Computed values

- a-InGaZnO4 cooled at a rate of 3 × 10¹² K/s, In atom (neighbours O at 2.17, 2.17, 2.19, 2.24, 2.28 and 2.31 Å; nearest metal Ga at 3.14 Å; 3.12 Å from the defect) at interstitial H (charge +1; as a hydroxyl; nearest metals Ga at 2.3 Å, In at 2.5 Å, In at 2.8 Å, In at 3.1 Å and Zn at 3.2 Å): HSE06 on r²SCAN geometries (remark: such values missed their lab check, which had only other elements; a learned potential made the glass) ¹¹⁵In nuclear quadrupole coupling constant (C_Q) 155 MHz, quadrupole asymmetry parameter η 0.82